| Crystal | Case | Theory | Remark | Result |
|---|---|---|---|---|
| a-HfO2 (6.7 OH/nm²) | reaction O-[C3H9Si]* + GaMe3 → O-GaMe2* + [C3H9Si]Me (GaMe3 = trimethylgallium) at a full inhibitor layer of (dimethylamino)trimethylsilane (bound by SiMe3(NMe2) + H* → SiC3H9* + C2H7N; 2.5 per nm²), less one molecule per cell,, lateral cell area 1.19 nm², under 10 Pa of gas | transition-state theory on HSE06-D3(BJ)//r²SCAN+rVV10 | not checked against measurements; one patch of a glass that a learned potential made; with estimated vibrations | log₁₀ of the net reaction rate per surface site (s⁻¹) at 150 °C, side reactions ignored -17.6; log₁₀ of the net reaction rate per surface site (s⁻¹) at 250 °C, side reactions ignored -14.7; log₁₀ of the net reaction rate per surface site (s⁻¹) at 350 °C, side reactions ignored -12.7 |
| clean Rh(111) | HfCl4 adsorbed on a full inhibitor layer of aniline (bound by aniline → C6H6N* + ½ H2; 3.0 per nm²), less one molecule per cell,, lateral cell area 0.99 nm², under 10 Pa of gas | transition-state theory on rev-vdW-DF2//r²SCAN+rVV10 | not checked against measurements; its electronic state is in doubt; r2SCAN+rVV10's magnetism here may be an artefact; the inhibitors move aside, over an unknown barrier; with estimated vibrations | lg θ_eq for molecular adsorption at 250 °C, with no reactions considered 0.0 |
| methylated amorphous SiO2 with 2.8 Si-CH3/nm² and 1.4 OH/nm² (model of SiOCH) | reaction O-H* + Co(iPr-amd)2 → O-Co(iPr-amd)* + HiPr-amd (Co(iPr-amd)2 = bis(N,N'-diisopropylacetamidinato)cobalt) at a full inhibitor layer of (dimethylamino)trimethylsilane (bound by SiMe3(NMe2) + H* → SiC3H9* + C2H7N; 0.7 per nm²), lateral cell area 1.45 nm², under 10 Pa of gas | transition-state theory on optB88-vdW//r²SCAN+rVV10 | not checked against measurements; from a constrained structure, not a true saddle; its electronic state is in doubt; one patch of a glass that a learned potential made; the slab may have a lower form; with estimated vibrations | log₁₀ of the net reaction rate per surface site (s⁻¹) at 150 °C, side reactions ignored 1.0; log₁₀ of the net reaction rate per surface site (s⁻¹) at 250 °C, side reactions ignored 1.2; log₁₀ of the net reaction rate per surface site (s⁻¹) at 350 °C, side reactions ignored 1.2 |
| amorphous MoO3 with 4.1 OH per nm² (a model of molybdenum's native oxide) | reaction O-[C3H9Si]* + MoCl5 → O-MoCl4* + [C3H9Si]Cl at a full inhibitor layer of (dimethylamino)trimethylsilane (bound by SiMe3(NMe2) + H* → SiC3H9* + C2H7N; 2.7 per nm²), less one molecule per cell,, 1.46 nm² cell | r²SCAN+rVV10 | may be too low, as electrons probably enter the slab's coarsely sampled conduction band; one patch of a glass that a learned potential made | net Bader charge of the reacting O atom at the TS -1.14 e; net Bader charge of the reacting Si atom at the TS 2.84 e; net Bader charge of the reacting Mo atom at the TS 2.19 e; net Bader charge of the reacting Cl atom at the TS -0.57 e |
| bare Cu(111) | RuO4 adsorbed on a full inhibitor layer of thiophene (bound by thiophene → C4H3S* + ½ H2; 4.7 per nm²), 1.48 nm² cell | rev-vdW-DF2//r²SCAN+rVV10 | not checked against measurements; it binds more strongly between the inhibitors; the adsorbed precursor is ionized, so this holds only at about one per cell | adsorption energy for molecular (undissociated) adsorption, negative if favorable -0.84 eV |
| clean p(2×2)-reconstructed Ge(100) surface with asymmetric dimers | Si2H6 adsorbed, 1.28 nm² periodic slab model | r²SCAN+rVV10 | - | Δμ per cell on adsorption (positive for positive end outward) 0.24 e Å; zero-point energy (ZPE) contribution to the adsorption energy 0.01 eV; entropy change on adsorption (harmonic approximation, 250 °C, 1 bar) -140 J/(mol K) |
| disordered RuO2 layer on Ru(0001), with 3.8 OH per nm² (a model of ruthenium's native oxide), carrying the product of O-H* + MoOCl4 → O-MoOCl3* + HCl | reaction MoOCl3* + H2 → MoHCl3(OH)*, 1.57 nm² periodic slab model | r²SCAN+rVV10 | not checked against measurements; one patch of a glass that a learned potential made | activation energy E_a referenced to the adsorbed state 1.19 eV; energy of the transition state with respect to the separated reactants 1.07 eV; reaction energy with the products still adsorbed, referenced to the separated reactants 0.24 eV |
| clean Mo(110) | reaction MoF6 → MoF4* + F* + F* at a full inhibitor layer of butanethiol (bound by BuSH → C4H9S* + ½ H2; 5.9 per nm²), lateral cell area 1.54 nm², under 10 Pa of gas | transition-state theory on rev-vdW-DF2//r²SCAN+rVV10 | not checked against measurements; each molecule is taken to wait as the bound ion; from a constrained structure, not a true saddle; the adsorbed precursor is ionized, so this holds only at about one per cell; the inhibitors move aside, over an unknown barrier; the product can fall back, so it assumes a further step that takes 1 s; the top may be a constrained point on the way into the layer; with estimated vibrations | log₁₀ of the net reaction rate per surface site (s⁻¹) at 250 °C, side reactions ignored -5.8; log₁₀ of the net reaction rate per surface site (s⁻¹) at 400 °C, side reactions ignored -5.1; log₁₀ of the net reaction rate per surface site (s⁻¹) at 550 °C, side reactions ignored -6.3 |
| distorted cubic TaN(100), bare | reaction Hf(NMe2)4 → Hf(NMe2)3* + NMe2* (Hf(NMe2)4 = tetrakis(dimethylamido)hafnium) at a full inhibitor layer of ethanol (bound by EtOH → C2H5O* + ½ H2; 7.8 per nm²), less one molecule per cell,, lateral cell area 1.54 nm², under 10 Pa of gas | transition-state theory on rev-vdW-DF2//r²SCAN+rVV10 | not checked against measurements; a structure isn't fully relaxed; from a constrained structure, not a true saddle; its electronic state is in doubt; the ideal slab's distortion is peculiar to this cell; the inhibitors move aside, over an unknown barrier; with estimated vibrations | log10 of the rate constant from the adsorbed state in s⁻¹ at 250 °C -31.6 |
| clean Co(0001) | reaction Ru(tmm)(CO)3 → C7H5O3Ru* + H* (by C-H scission; Ru(tmm)(CO)3 = tricarbonyl(trimethylenemethane)ruthenium) at a full inhibitor layer of butanal (bound by butanal → C4H7O* + ½ H2; 6.1 per nm²), less one molecule per cell,, 1.47 nm² periodic slab model | rev-vdW-DF2//r²SCAN+rVV10 | not checked against measurements; an unconfirmed saddle; the inhibitors move aside, over an unknown barrier; the reference layer relaxed to a lower form; the top may be a constrained point on the way into the layer | energy of the transition state with respect to the separated reactants 1.79 eV; activation energy E_a referenced to the adsorbed state 2.12 eV; inhibitor-induced shift in transition-state energy (inhibited minus uninhibited surface, each at its best site) 3.98 eV |
| bare W(110) | reaction Mo(cht)(CO)3 → C10H7MoO3* + H* (by C-H scission; Mo(cht)(CO)3 = tricarbonyl(cycloheptatriene)molybdenum) at a full inhibitor layer of butanal (bound by butanal → C4H7O* + ½ H2; 4.0 per nm²), 1.48 nm² cell, gas at 10 Pa | transition-state theory on optB88-vdW//r²SCAN+rVV10 | not checked against measurements; a product has no bond to the surface, and might desorb; with estimated vibrations | log₁₀ of the net reaction rate per surface site (s⁻¹) at 150 °C, side reactions ignored -25.9; log₁₀ of the net reaction rate per surface site (s⁻¹) at 250 °C, side reactions ignored -21.8; log₁₀ of the net reaction rate per surface site (s⁻¹) at 350 °C, side reactions ignored -19.1 |
| clean Ru(0001) | bis(ethylcyclopentadienyl)ruthenium adsorbed on a full inhibitor layer of FC6H4NH2 (bound by FC6H4NH2 → C6H5NF* + ½ H2; 2.5 per nm²), 1.57 nm² periodic slab model | r²SCAN+rVV10 | not checked against measurements | adsorption energy for molecular (undissociated) adsorption, negative if favorable -0.89 eV |
| clean TiN (100) facet | reaction TiI4 → TiI3* + I* at a full inhibitor layer of butanethiol (bound by BuSH → C4H9S* + ½ H2; 5.6 per nm²), less one molecule per cell,, 1.78 nm² periodic slab model | r²SCAN+rVV10 | the inhibitors move aside, over an unknown barrier; the reference layer relaxed to a lower form | net Bader charge of the reacting I atom at the TS -0.62 e |
| a-InGaZnO4 (6.9 OH/nm²) | reaction Hf(MeCp)2Me(OMe) → Hf(MeCp)2(OMe)* + Me* (with one of the surface's OH pulled off it and onto the Hf in the product's settled form, so that the unit has no bond to the surface; Hf(MeCp)2Me(OMe) = methoxo(methyl)bis(methylcyclopentadienyl)hafnium), 1.16 nm² periodic slab model | HSE06-D3(BJ)//r²SCAN+rVV10 | not checked against measurements; a product has no bond to the surface, and might desorb; one patch of a glass that a learned potential made; the slab has a lower form | ΔE_r for forming the adsorbed products from the non-interacting reactants, with the surface annealed -2.55 eV |
| GaN(0001) with θ(OH) = 0.75 and θ(H2O) = 0.25 per top-layer Ga atom | full inhibitor layer of aniline (bound by aniline + OH* → C6H6N* + H2O), A = 1.05 nm², θ = 2.9 molecules nm⁻² | r²SCAN+rVV10 | sensitive to the site; some protons have moved; the slab has a lower form; this layer may not form | mean d(N-Ga) of the bonds to the surface 2.09 angstrom; Bader charge of the largest adsorbed moiety of a molecule, averaged over the molecules 0.14 e; shift in the slab cell's dipole moment on inhibitor coverage, relative to the uninhibited surface (positive end towards vacuum counted as positive) 0.29 e Å |
| bare C54-TiSi2(001) | reaction C2H3O2* + H2O → AcOH + OH* at a full inhibitor layer of acetic acid (bound by AcOH → C2H3O2* + H*; 3.2 per nm²), 1.57 nm² cell, gas at 10 Pa | transition-state theory on optB88-vdW//r²SCAN+rVV10 | r2SCAN+rVV10 missed its lab check on layers' densities and losses; includes a rearrangement of the surface; the slab has a lower form | Arrhenius activation energy of the surface reaction starting from the adsorbed state at 250 °C 0.57 eV; log10 of the rate constant from the adsorbed state in s⁻¹ at 250 °C 7.0 |